* C7H10O5 (P1): r2SCAN+rVV10 formation energy per atom -0.50 eV per atom
* Fe3PdPt2 (Imma): DFT-r2SCAN N(EF) with SOC 0.63 per eV per atom